DFT results

Compound  System  Functional  Remark  Result
Al(CH3)3Cl_ads + MoOCl2_ads → Al(CH3)2Cl_ads + MoO(CH3)Cl2_ads over Mo(110)  -  harmonic transition-state theory on optB88-vdW//rev-vdW-DF2  the same calculation in rev-vdW-DF2 missed its lab check on barriers; a bond is so stretched that an adsorbate may be little more than its pieces; close to its periodic image, so may depend on the cell's size; a lower path, on which other bonds change too, may exist; only an estimate, as no saddle converged  log10 of the backward rate constant in site⁻¹ s⁻¹ at 300 °C and unit coverages 2.9
cyclo[CH(SiH)CHCHCHCH](ads) → Cp(ads) + SiH(ads) on the Si-terminated (111) surface of C54-TiSi2  -  harmonic transition-state theory on rev-vdW-DF2  this method missed its lab check on barriers; the surface itself rearranges  log10 of the backward rate constant in site⁻¹ s⁻¹ at 300 °C and unit coverages 8.0
CCHCHCHC(C)CHC(ads) → CCHC(C)CHCHCC(ads) + H(ads) on Ru(0001) at an O precoverage of 3.9 nm⁻²  1.02 nm² of surface per periodic cell  harmonic transition-state theory on r2SCAN+rVV10//rev-vdW-DF2  the same calculation in rev-vdW-DF2 missed its lab check on clean surfaces' barriers; the layer rearranges into a higher form than its reference, and a lower one may exist  log10 of the backward rate constant in site⁻¹ s⁻¹ at 300 °C and unit coverages 6.5
SiF3CH3* → CH3* + SiF3* on Si-terminated tetragonal MoSi2(112)  -  harmonic transition-state theory on RPBE//rev-vdW-DF2  -  log10 of the backward rate constant in site⁻¹ s⁻¹ at 300 °C and unit coverages -10.5; base-10 logarithm of the reactive sticking coefficient at 300 °C -20.8